DFT results

| compound | symmetry | case | theory | remark | result |
|---|---|---|---|---|---|
| tetragonal AlCaPt<sub>2</sub>Si | P4/nmm, tetragonal | - | optB86b-vdW | doubtful: it includes the strain energy of another functional's geometry | E<sub>f</sub> -1.0 eV per atom |
| tetragonal GaRu<sub>5</sub>Ti<sub>4</sub> (1 1 0) | P4/mmm, tetragonal | film thickness 8.6 Å | HSE12s | - | theoretical E<sub>gap</sub> 0.0 eV |
| LiO2 | Pbca | (001) surface, 3.7 Å film | DFT-r2SCAN | - | ionization energy 6.5 eV |
| B1 magnesium telluride | - | - | SCAN | - | median energy of optical excitations 4.816 eV |
| Pu2Pd2In | P4/mbm | (101) surface, 3.5 Å film | DFT-PBEsol | not the ground state | surface formation energy 1.3 J/m2 |
| hexagonal HfNSnZr | P-6m2, hexagonal | neutral Hf vacancy defect (Vac<sub>Hf</sub>), 32-atom supercell | DFT-HSE06 | - | DOS within ~0.4 eV of E<sub>F</sub> 0.335 states/eV per atom |
| Au<sub>2</sub>CaMg | - | (10-10)-cut slab, roughly 9 angstroms thick, using the ordered phase's crystallographic axes, outermost gold atoms replaced by palladium | DFT-HSE06 | doubtful | DOS within ~0.2 eV of E<sub>F</sub> 0.312 states/eV per atom |
| rhombohedral C<sub>2</sub>MoSi (11-20) | R3m, rhombohedral | film thickness 4.6 Å | DFT-r2SCAN | - | work function φ 4.7 eV |